Computed values

Q: What does transition-state theory on r2SCAN+rVV10 give for MoO2Cl2 adsorbed on a full inhibitor layer of aniline (bound by aniline + OH* → C6H6N* + H2O; 4.5 per nm²) on a-Al$_2$O$_3$ with a surface OH coverage of 7.2 per nm² (in-plane cell area 1.11 nm², pressure of the gas 10 Pa) (remark: not checked against measurements; one patch of a glass that a learned potential made; the slab has a lower form; with estimated vibrations)?
A: The log10 θ$_{eq}$ of the intact molecule at 400 °C, neglecting reactions is -11.0.